Calculated properties

1. near-interface Si dangling bond with one Si–Si and two Si–O back bonds in a stack of SiO2 on Si0.75Ge0.25(110) coherently strained to Si, depth in a-SiO2 = 1.4 Å, relative to interface 1: r²SCAN (remark: one site in one model; the same calculation in HSE06 missed its lab check) ε(+1/0) − E_VBM, Si0.75Ge0.25 0.05 eV
2. P21/c ZrO2 with 6.25% of the cations replaced by Y, charge-balanced by O vacancies at 1.56% site concentration, in-plane lattice fixed to the polar phase's (111) plane at +1% biaxial strain, most stable orientation of this phase, one Zr30Y2O63 special quasirandom structure: PBEsol (remark: not checked against measurements) relative energy with respect to the ferroelectric Pca2_1 film 27.7 meV per formula unit
3. amorphous oxide with a metal composition of In:Ga:Zn = 3:1:1, O atom (bonded to 4 In; 2.98 Å from the defect) at an O vacancy (charge 0; the missing O was bonded to 3 In; nearest metals In at 1.9 Å, In at 1.9 Å, In at 2.0 Å, Ga at 3.5 Å and In at 3.8 Å): HSE06 on r2SCAN geometries (remark: such values missed their lab check; a learned potential made the glass) ¹⁷O quadrupolar coupling constant C_Q 0.99 MHz
4. Cl on O's site in amorphous In-Ga-Zn oxide (In:Ga:Zn = 2:1:1), at an O site originally bonded to In at 2.02 Å, In at 2.06 Å, In at 2.12 Å: HISS (remark: a learned potential made the glass; not checked against measurements; one site in one model; the ion has left its site, so it's more like an interstitial near a neutral vacancy) Ec − ε(-/+) -0.18 eV
5. monoclinic zirconium oxide in P21/c, technetium on the zirconium site, lowest-energy configuration for each charge state: HSE06 (remark: not checked against measurements) ε(-/0) − Ev 3.91 eV, pressure coefficient of the (0/-1) transition level relative to the valence band maximum 12 meV/GPa, d[EC − ε(0/-1)]/dP -15 meV/GPa
6. ligand-exchange pathway from SiCl4 + BH3 to SiHCl3 + BH2Cl in the gas phase: transition-state theory with Eckart tunneling on ωB97M-V//ωB97X-D3(BJ) (remark: not checked against measurements) log10(k∞/k_coll) at 100 °C -12.7, log10(k∞/k_coll) at 200 °C -10.8, log10(k∞/k_coll) at 300 °C -9.6, log10(k∞/k_coll) at 400 °C -8.7
7. the gas-phase dissociative ionization e⁻ + SnF3Br → SnF2Br⁺ + F + 2 e⁻: PBE0-D3(BJ)//ωB97X-D3(BJ) (remark: not checked against measurements) 0 K thermochemical threshold energy 13.69 eV
8. gaseous Mo(O)HCl⁺, quartet, rearranged, cation of: chlorohydridooxomolybdenum: ωB97X-D3(BJ) harmonic frequency ω_1 (of 6 modes, lowest first) 111 cm^-1, harmonic frequency ω_2 (of 6 modes, lowest first) 482 cm^-1, harmonic frequency ω_3 (of 6 modes, lowest first) 487 cm^-1, harmonic frequency ω_4 (of 6 modes, lowest first) 645 cm^-1, harmonic frequency ω_5 (of 6 modes, lowest first) 848 cm^-1, harmonic frequency ω_6 (of 6 modes, lowest first) 3766 cm^-1
9. electron-impact fragmentation of SiFCl2I gas into the cation SiFClI⁺ and the atomic anion Cl⁻: CCSD(T)//ωB97X-D3(BJ) (remark: not checked against measurements) 0 K thermochemical threshold energy 8.93 eV
10. amorphous form of Ga2O3, Ga atom (bonded to 5 O; 3.30 Å from the defect) at interstitial H (charge -1; as a hydroxyl; nearest metals Ga at 2.5 Å, Ga at 2.5 Å, Ga at 2.8 Å, Ga at 3.0 Å and Ga at 3.0 Å): r²SCAN (remark: not checked against measurements; a learned potential made the glass; metals trap two of the electrons, and in HSE06 such forms are almost never as stable as charge +1; includes a lasting rearrangement of the glass; without the cell's charged background, about 0.2 eV higher per unit of positive charge; with the core hole its sign may differ) initial-state Ga 1s core-level binding energy shift relative to the Ga average in the defect-free film -0.17 eV, defect-induced initial-state shift in the Ga 1s binding energy of the same atom 0.03 eV
11. clean, distorted cubic TaN(100) surface, C atom (bonded to 3 H and C) of intact adsorbed EtOH, at a coverage of 0.65/nm²: PBEsol ΔSCF on r2SCAN+rVV10 geometries (remark: its lab check passed, but had no case like this; the thin slab distorts; the surface is metastable, as it has a lower form; the slab is probably too thin, so it may be 0.4 eV off; the hole is probably overscreened in this small cell) C 1s core-level binding energy (CLBE, Fermi-level reference, aligned to one measured peak) 286.25 eV
12. wurtzite CdSe in P63mc, interstitial Si, with the pure elements as reservoirs: r2SCAN+rVV10 with HSE06 band edges (remark: a lower state may be missing; not checked against measurements) formation energy with the Fermi level at midgap 2.12 eV, ground-state defect charge for EF − EV = Eg/2 2 e